First-principles data

Compound & Symmetry & Theory & Lattice thermal conductivity at 300 K from the Slack model [W/m-K] & experiment \\
\hline
GdSbO$_{4}$ & I4$_{1}$/a & Slack's formula on r2SCAN's elastic constants & 1.3 & - \\
RbAg3Se2 & C2/m & Slack's formula on r2SCAN+rVV10's elastic constants & 0.7 & - \\
K2Te7 & R-3 & Slack's formula on r2SCAN+rVV10's elastic constants & 0.7 & - \\
Na2CoO3 & Cmcm & Slack's formula on r2SCAN's elastic constants & 2.2 & - \\
C14 Laves phase Be$_{2}$Cr & - & Slack's formula on PBE's elastic constants & 129 & - \\
Mo$_{2}$SnPbS$_{6}$ & Pc & Slack's formula on r2SCAN+rVV10's elastic constants & 0.5 & - \\
NpO2 & Fm-3m & Slack's formula on r2SCAN's elastic constants & 8.8 & thermal conductivity = 6.2 W/(m K) (298 K) \\
AlLaSrO$_{4}$ & I4mm & Slack's formula on r2SCAN's elastic constants & 20.8 & AlLaSrO4 (I4/mmm): thermal conductivity = 6.1 W/(m K) (single crystal, Yb-doped laser crystal) \\
V$_{3}$BaS$_{6}$I$_{2}$ & P321 & Slack's formula on r2SCAN's elastic constants & 0.1 & - \\
AgKO$_{2}$ & Cmcm & Slack's formula on r2SCAN+rVV10's elastic constants & 0.7 & - \\
CdPoO3 & Cc & Slack's formula on PBEsol's elastic constants & 0.2 & - \\